Simulation summary

At the r2SCAN+SOC level, CsPdTe (space group C2/m) shows a DOS within ~0.4 eV of E_F of 0.404 states/eV per atom.
At the r2SCAN level, a neutral Cu-site vacancy (next to 2 P and 2 Si) in Cu4Ca2Si3P (space group P4mm, #99) (supercell size: 30 atoms) shows a DOS within ~0.4 eV of E_F of 0.271 states/eV per atom.
At the mBEEF level, a neutral Mg-site vacancy in Ti2MgC (space group R-3m, #166) (supercell size: 28 atoms) (remark: doubtful: the average over energy may be far from the value at the Fermi level itself, and can even change the other way) shows a DOS within ~0.4 eV of E_F of 0.520 states/eV per atom.
According to PBEsol, a neutral Hf self-interstitial in TaZrHfS6 (space group P312, #149) (supercell size: 27 atoms) has a DOS within ~0.4 eV of E_F of 0.395 states/eV per atom.
At the HSE06 level, a neutral Hf-site vacancy in AlIr2HfSr (space group I-4m2, #119) (supercell size: 25 atoms) shows a DOS within ~0.4 eV of E_F of 0.374 states/eV per atom.
According to PBEsol, a Ge-on-Ga substitution in Al5Ga (space group P-3m1, #164) (1-in-4 replacement) has a DOS within ~0.4 eV of E_F of 0.414 states/eV per atom.
At the HSE06 level, a Re substitutional in face-centered cubic iridium (doped with 6.25% rhenium) shows a DOS within ~0.4 eV of E_F of 0.704 states/eV per atom.
At the optB86b-vdW level, hafnium tritelluride (HfTe3) (space group P2_1/m, #11) shows a DOS within ~0.4 eV of E_F of 0.358 states/eV per atom.
At the rVV10 level, a P-on-Se substitution (site 5 of 5) in Pt2HfSSe5 (space group P3m1, #156) (1-in-20 replacement) shows a DOS within ~0.4 eV of E_F of 0.170 states/eV per atom.
At the r2SCAN level, Zn substituting for Cu in YCu6O8Cl (space group Fm-3m) (1 in 12) shows a DOS within ~0.4 eV of E_F of 0.404 states/eV per atom.
According to HSE06, a Ni-on-vanadium substitution in VTa4N5 (space group P-6m2, #187) (1-in-4 replacement) has a DOS within ~0.4 eV of E_F of 0.097 states/eV per atom, a spin polarisation of the electronic states near the Fermi level of 34.76 %, a M_tot per cell of 3.476 μB and a largest single-site spin moment (m_max) of 1.109 μB.
At the TASK level, a Pb-on-Mo substitution in Mo2Ta (space group I4/mmm, #139) (1-in-18 replacement) shows a DOS within ~0.4 eV of E_F of 0.529 states/eV per atom.
According to PBEsol, Ni2Rh5Ru (space group I4/mmm, #139) has a DOS within ~0.4 eV of E_F of 1.521 states/eV per atom, a spin polarisation of the electronic states near the Fermi level of -0.69 % and a largest single-site spin moment (m_max) of 0.645 μB.
According to MS-PBEl, a Pt-on-Al substitution in L12 titanium trialuminide (1-in-24 replacement) has a DOS within ~0.4 eV of E_F of 0.466 states/eV per atom.
At the HSE06 level, P substituting for N (next to 3 Hf and 3 Sc) in Sc2HfN3 (space group P-3m1) (1 in 12) shows a DOS within ~0.4 eV of E_F of 0.150 states/eV per atom.
According to rev-vdW-DF2, a neutral Cu-site vacancy (next to 8 Al and 2 Ru) in Al8Cu2IrRu (space group C222, #21) (supercell size: 36 atoms) has a DOS within ~0.4 eV of E_F of 0.382 states/eV per atom.
According to vdW-DF3-opt2, InSnAu4Sb2Bi4 (space group Pm, #6) has a DOS within ~0.4 eV of E_F of 0.379 states/eV per atom.
According to LDA, Zn4ScCa (space group F-43m, #216) has a DOS within ~0.4 eV of E_F of 0.585 states/eV per atom.
According to HSE06, InAg17Te12 (space group C2) has a DOS within ~0.4 eV of E_F of 0.345 states/eV per atom.
At the LDA level, A15 AlMo3 shows a DOS within ~0.4 eV of E_F of 0.442 states/eV per atom.
According to r2SCAN, an Au-on-Mg substitution in InZnScMg (space group F-43m, #216) (1-in-8 replacement) has a DOS within ~0.4 eV of E_F of 0.348 states/eV per atom.
According to rMS-RPBEl, YCaBa2Te4 (space group P2/m, #10) has a DOS within ~0.4 eV of E_F of 0.312 states/eV per atom.
According to HSE06, a neutral O vacancy in Sc6Ga2O (space group Fm-3m) (36-atom cell) has a DOS within ~0.4 eV of E_F of 0.828 states/eV per atom.
According to r2SCAN+SOC, Ga3Sc9O2 (space group P-3m1, #164) has a DOS within ~0.4 eV of E_F of 0.838 states/eV per atom.
According to HSE06+D3(BJ), a Bi-on-Ta substitution in 2H-tantalum disulfide (space group P6_3/mmc, #194) (doped with 25% bismuth) has a DOS within ~0.4 eV of E_F of 0.517 states/eV per atom.
According to r2SCAN, Cd substituting for Pd in SrPdAs (space group P63/mmc) (1 in 8) has a DOS within ~0.4 eV of E_F of 0.417 states/eV per atom.
According to HSE06, a neutral Sb interstitial in La3Sb2S (space group P-3m1) (24-atom cell) (remark: doubtful: the average over energy may be far from the value at the Fermi level itself, and can even change the other way) has a DOS within ~0.4 eV of E_F of 0.185 states/eV per atom.
According to TM, a Se-on-Sb substitution (site 1 of 3) in Al2AsSb (space group Cm, #8) (1-in-8 replacement) has a DOS within ~0.4 eV of E_F of 0.281 states/eV per atom.
According to r2SCAN, InPt4Sr (space group F-43m, #216) has a DOS within ~0.4 eV of E_F of 0.374 states/eV per atom.
At the SCAN+rVV10 level, WNb4Se10 (space group Cm, #8) shows a DOS within ~0.4 eV of E_F of 0.589 states/eV per atom.
At the LDA level, Al5W (space group P6_322, #182) shows a DOS within ~0.4 eV of E_F of 0.187 states/eV per atom.
At the PBEsol level, B1 zirconium nitride shows a DOS within ~0.4 eV of E_F of 0.309 states/eV per atom.